Computed values

MgHf6N8 (Fm-3m) | r²SCAN | volume: 11.8 Å³ per atom
Ba2Ti2O5 (P4/mmm, No. 123) | r²SCAN | shear modulus: 84 GPa | Young's modulus: 208 GPa
La4Ir6O19 (I23, No. 197) | PBEsol | shear modulus: 46 GPa | Young's modulus: 121 GPa
silica(021) surface (Cc, No. 9) | PBEsol (remark: may be polar) | surface energy: 1.85 J/m² [expt.: SiO2 (amorphous): mean surface energy 0.26 J/m² (296 K, total surface energy, anhydrous, heat of solution)]
SrCaGe3 (Pnma, No. 62) | PBEsol | density: 4.82 g/cm³ | energy above competing phases: 98 meV/atom | states at Fermi level: 0.43 per eV per atom
Cu3GeS4 (P-43m, No. 215) | r2SCAN+rVV10 | net moment: 0.00 μB per atom
Li3Ta3OS2F12 (Cmcm, No. 63) | r2SCANh | net moment: 0.00 μB per atom
MgGa12N2 (R-3m, No. 166), no spin | r²SCAN | density: 5.18 g/cm³ | cohesive energy: 3.15 eV/atom | states at Fermi level: 0.01 per eV per atom
Cr3Te5 (Pm-3m, No. 221) | PBEsol | phonon-limited resistivity at 300 K along the best direction: 14.73 μΩ cm
CuMgInTe3 (Cm, No. 8) | Boltzmann equation in r2SCAN+rVV10 | share of the lattice thermal conductivity that is tunnelling between modes at 300 K by the Boltzmann equation in r2SCAN: 0.69 % | ratio of the best direction's lattice thermal conductivity to the worst's at 300 K by the Boltzmann equation in r2SCAN: 1.31 | lattice thermal conductivity in its worst direction at 300 K by the Boltzmann equation in r2SCAN: 5.50 W/(m K) | mean width of the phonons, as a share of their frequency, at 300 K by the Boltzmann equation in r2SCAN: 1.36 % | mean lattice thermal conductivity at 300 K by the Boltzmann equation in r2SCAN: 6.19 W/(m K)
Lu2O2(O2) (C2/m, No. 12) | r²SCAN | bulk modulus: 174 GPa
CoSc3O6 (R-3) | r²SCAN | volume: 11.0 Å³ per atom
Fr2Rb2Se (R-3m, No. 166) | anisotropic Eliashberg theory in r2SCAN | superconducting temperature by anisotropic Eliashberg theory in r2SCAN: 0.0 K
Na12Li4Al4GeTe12 (I23, No. 197) | HSE06 | theoretical band gap: 2.45 eV
TiV7 (Im-3m, No. 229) | r²SCAN | largest atomic moment: 1.32 μB | magnetisation: 0.00 T | size of the spin polarisation at Fermi level: 0.00 %
KLiSi2 (I41/acd) | HSE06 | theoretical least direct gap: 2.08 eV